First-principles data

1. reaction Al(N(CH3)2)(acac)* → Al(N(CH3)2)* + acac* on Al-terminated NiAl(100), acac: acetylacetonate: rev-vdW-DF2 Al–O distance in the transition state, breaking bond 2.71 Å, TS imaginary mode frequency with a frozen slab (absolute value) 53 cm-1, transition-state net Bader charge of the adsorbate -2.30 e, ΔE_ZPE‡ for the forward reaction 0.00 eV
2. the reaction Al(CH3CH(CH2)CH3)(acac)* → Al(CH3CH(CH2)CH3)* + acac* on Al/Cu-terminated η2-CuAl(001) (axes b < c < a), acac: acetylacetonate: rev-vdW-DF2 Al–O distance in the transition state, breaking bond 3.06 Å, TS imaginary mode frequency with a frozen slab (absolute value) 36 cm-1, ΔE_ZPE‡ for the forward reaction -0.02 eV